Compound, Symmetry, System, Theory, Volume strain ε_V [%]
Si2CGe, P-4m2, at 5 GPa, r2SCAN, -3.688